Calculated properties

We ran SCAN+rVV10 on orthorhombic La2NiCu (Amm2, No. 38) and found that its volume is 23.4 Å^3/atom.

When tetragonal Zn4STe3 (I-42m, No. 121) is calculated with HSE06, the computed band-gap energy is 2.18 eV.

We ran PBEsol+SOC on cubic V2MoCu (Fm-3m, No. 225) and found that its near-Fermi-level density of states (DOS, window half-width ≈ 0.2 eV) is 1.279 states/eV per atom.

We ran r2SCAN on body-centered cubic Ba ((001) biaxial strain, ε_∥ = +3%, ε_⊥ = 0) and found that its average nearest-neighbor distance is 4.478 Å, its shortest Ba–X distance (X in the first shell) is 4.478 Å and its maximum first-shell bond length around barium is 4.478 Å.

We ran r²SCAN+D3(BJ)-ATM+SOC on rhombohedral AcGaF6 (R-3m, No. 166) (pressure: 8 GPa) and found that its volume is 12.0 Å^3/atom.

We ran PBEsol on triclinic Au2Al2SeS3 (P1, No. 1) and found that its ΔH_f is -0.66 eV atom⁻¹.

When monoclinic Ga4NP2As (Cm, No. 8) (+2.4% equibiaxial strain in (001)) is calculated with BEEF-vdW, the lowest optical phonon frequency at Γ (imaginary shown as negative) is 63.54 cm⁻¹.

We ran LDA on monoclinic MgAu2F8 (C2/m, No. 12) (-1.5% equibiaxial strain in (001)) and found that its computed direct band gap is 1.581 eV.

When Ti2PtAg (P4/mmm) is calculated with PBEsol, the mass per unit volume is 10.67 g/cm^3, the average nearest-neighbor distance is 2.793 Å, the a-axis lattice constant is 3.949 Å, the c-axis lattice parameter is 3.979 Å and the ⟨d⟩ from the Ag site to its 12 NNs is 2.800 Å.

We ran PBEsol on Cd4HgZnSe6 (P3m1) and found that its elastic stiffness constant C44 is 13.38 GPa, its Poisson's ratio (Hill) is 0.365, its polycrystalline P-wave velocity is 3.498 km s⁻¹, its speed of sound (shear waves, polycrystal) is 1.612 km s⁻¹ and its Debye temperature Θ_D from the average sound velocity is 179.6 K.

When orthorhombic ZrMoSi2 (Pmm2, No. 25) is calculated with PBEsol, the volume is 16.1 Å^3/atom.

We ran WC on cubic Cs2NaIrCl6 (Fm-3m, No. 225) and found that its electron effective mass is 0.66 mₑ.